| formula | space group | theory | result |
|---|---|---|---|
| Sn2Cu4Sr | I4/mcm | r²SCAN | Bader partial charge averaged over Sr sites 1.36 e; Bader partial charge averaged over Cu sites -0.23 e; Bader partial charge averaged over Sn sites -0.21 e |
| Sn2GaMg3 | Cmmm | r²SCAN | CIELAB lightness 90; CIE a* -2; b* (CIELAB color) -3; CIELAB chroma C* 3 |
| PdErAs | Pnma | r²SCAN | fraction of incident sunlight absorbed by an opaque specimen 55 %; daylight transmission at 10 nm thickness 23 %; spectral width of the hyperbolic regime 0.00 eV; average interband dielectric loss factor ε″ over the 800–2500 nm band 9.8 |
| SnZnAg2 | P4/mmm | r²SCAN | CIELAB lightness 86; CIE a* 2; b* (CIELAB color) -3; CIELAB chroma C* 4 |
| CaBiO2At | I4mm | r²SCAN | E(VB) − E(VB−1) 0.78 eV |
| PbRb2Ge2S6 | C2/c | r2SCAN+rVV10 | theoretical smallest direct band-gap energy E_g,dir 2.59 eV; theoretical band-gap energy (incl. SOC) 2.37 eV |
| VMn2F8 | I-42m | r2SCAN+U | volume 11 Å³/atom |
| Sc2Fe5ZnB2 | P4/mbm | r²SCAN | volume 12 Å³/atom |
| Ta2MnBa3O9 | P-3m1 | r2SCAN+U | ∂E_g/∂p -60.9 meV/GPa; theoretical band-gap deformation potential dE_g/d ln V 8.96 eV; theoretical rate of change of the minimum vertical gap with the natural logarithm of volume 8.97 eV; d ln μ/d ln V of the magnetic moment μ 0.06; bulk modulus B 147 GPa |
| RhPd2O4 | C2/m | r²SCAN | electronic density of states at the Fermi level N(E_F) 0.23 per eV per atom |
| MgGaMoO4 | Imma | r2SCAN+U | net magnetic moment μ 0.0 Bohr magnetons per atom |
| Bi2CrSe4 | C2/m | r2SCAN+rVV10 | 6s-projected local density of states at the Fermi level per eV per bismuth atom 0.007; 6p-projected local density of states at the Fermi level per eV per bismuth atom 0.11; 3d-projected local density of states at the Fermi level per eV per chromium atom 0.43; 4p-projected local density of states at the Fermi level per eV per selenium atom 0.075 |